Calculated properties

crystal	space group	case	method	calculated band gap E_g [eV]
Ti-Cr-Ir compound TiCr2Ir3	#141	-	DFT (r2SCAN)	0.00
CsPO3	#62	start: r²SCAN	GW (G0W0 from r2SCAN)	8.42
magnesium vanadium oxide Mg3VO4	#65	-	DFT (r2SCAN)	1.93
Li-Sc-Rh-Bi compound LiScRhBi	#216	-	hybrid DFT (HSE06)	0.56